{"formula": "Ca2Ir3Ga9", "sg": "C2/c, monoclinic", "xc": "r²SCAN", "plasma frequency [eV]": 3.31, "rms Fermi velocity [×10⁵ m/s]": 4.56, "resistivity times mean free path [×10⁻¹⁶ Ω m²]": 22.0, "lowest plasma frequency [eV]": 2.03, "highest plasma frequency [eV]": 3.93, "resistivity times mean free path along best axis [×10⁻¹⁶ Ω m²]": 16.5}
{"formula": "Y(CN2)F", "sg": "Cmcm", "xc": "HSE", "computed least direct gap [eV]": 4.08, "computed band gap with spin-orbit coupling [eV]": 4.08}